Calculated properties

Within PET-MAD-S 1.6 (machine-learned potential), Ag$_{2}$CdSiSTe$_{3}$ (No. 8) is found to have a bulk modulus of 45 GPa.
VIrGe (No. 111) was studied in r2SCAN meta-GGA, where its bulk modulus equals 195 GPa.
Within PET-OMat-S (machine-learned potential), Nb$_{3}$WAl$_{2}$B$_{2}$ (No. 156) is found to have a bulk modulus of 158 GPa.
KScTe$_{2}$ (No. 166) (same cell size and shape as RbScTe$_{2}$) was studied in r2SCAN meta-GGA, where its bulk modulus equals 26 GPa.
CdMg$_{5}$S$_{5}$Se (No. 156) was studied in PET-OMAD-S (machine-learned potential), where its bulk modulus equals 54 GPa.
Mo$_{2}$Al$_{3}$ (No. 139) was studied in GGA-PBEsol, where its bulk modulus equals 153 GPa.
Within GGA-PBEsol, LaTiNi (No. 62) is found to have a bulk modulus of 78 GPa.
Within MACE-MPA-0 (machine-learned potential), Mo2Ir3Au3 (Pmmn) is found to have a bulk modulus of 211 GPa.
InPS (No. 12) was studied in rev-vdW-DF2, where its bulk modulus equals 21 GPa.
Within MACE-MPA-0 (machine-learned potential), Co6Ru (C2/m) is found to have a bulk modulus of 206 GPa.
Within vdW-DF2, MgAs$_{2}$O$_{6}$ (No. 162) is found to have a bulk modulus of 124 GPa.
Within DFT-LDA, NaCrSe$_{2}$ (No. 164) is found to have a bulk modulus of 59 GPa.
KZnBi (No. 129) was studied in optB88-vdW, where its bulk modulus equals 22 GPa.
Within GGA-PBEsol, SrInAlS$_{4}$ (No. 125) is found to have a bulk modulus of 37 GPa.
CrPt4 (P-1) was studied in MACE-MPA-0 (machine-learned potential), where its bulk modulus equals 228 GPa.
Within GGA-PBEsol, NaLi2Y3S6 (C2/m) is found to have a bulk modulus of 50 GPa.